DFT results

DFT-r2SCAN predicts that Hf4RhCu (space group P4/mmm, #123) (keeping the Hf4RhAu lattice) has a mean NN distance of 2.873 Å and an average distance from the Cu site to its 12 nearest neighbors of 3.012 Å.

DFT-r2SCAN gives CaHfNbIr2 (space group I-4m2, #119) (keeping the CaTiNbIr2 lattice) a mean NN distance of 2.699 Å and an average distance from the Hf site to its 4 nearest neighbors of 2.580 Å.

r2SCAN+rVV10 predicts that AlBN2 (space group Pm, #6) (+2% axial strain along [100] at fixed cross-section) has a mean NN distance of 1.530 Å, a shortest N–neighbor distance in the first coordination shell of 1.372 Å and a maximum first-shell N–neighbour separation r_max of 1.609 Å.

DFT-PBEsol predicts that Ru5Ga (space group Cmmm) (on the lattice of Fe5Ga) has a mean NN distance of 2.385 Å and an average first-shell bond length around the Ru site of 2.609 Å.

DFT-r2SCAN gives Ti4AuZn (space group P4/mmm, #123) (keeping the Ti4NiZn lattice) a mean NN distance of 2.700 Å and an average distance from the Au site to its 8 nearest neighbors of 2.773 Å.

DFT-PBEsol predicts that Ti2FeCoAl8 (space group I4/mmm, #139) (keeping the Mn2FeCoAl8 lattice) has a mean NN distance of 2.523 Å and an average distance from the Ti site to its 8 nearest neighbors of 2.635 Å.

DFT-r2SCAN gives PbGe3 (space group R3m, #160) (keeping the SnGe3 lattice) a mean NN distance of 2.510 Å and an average distance from the Pb site to its 4 nearest neighbors of 2.634 Å.

DFT-r2SCAN predicts that ordered Ba0.5Ca0.5S (space group R-3m, #166) (keeping the SrCaS2 lattice) has a mean NN distance of 2.886 Å and an average distance from the Ba site to its 6 nearest neighbors of 3.057 Å.

DFT-r2SCAN gives TaSi (space group I4_1/amd, #141) (keeping the TaAl lattice) a mean NN distance of 2.779 Å and an average distance from the Si site to its 12 nearest neighbors of 2.871 Å.

DFT-r2SCAN predicts that HfTa2W3C6 (space group P4/mmm, #123) (keeping the HfTa2Nb3C6 lattice) has a mean NN distance of 2.232 Å and an average distance from the W site to its 6 nearest neighbors of 2.250 Å.

DFT-r2SCAN predicts that strontium pyrotantalate (Sr2Ta2O7) (space group Cmcm, #63) (+1.12% shear deformation between [100] and [001]) has a mean NN distance of 2.041 Å, a shortest Sr–neighbor distance in the first coordination shell of 2.475 Å and a maximum first-shell Sr–neighbour separation r_max of 2.856 Å.

DFT-r2SCAN predicts that orthorhombic ZnSiN2 (space group Pna21) (+5.4% shear strain between [001] and [100]) has a mean NN distance of 1.810 Å, a shortest N–neighbor distance in the first coordination shell of 1.730 Å and a maximum first-shell N–neighbour separation r_max of 1.757 Å.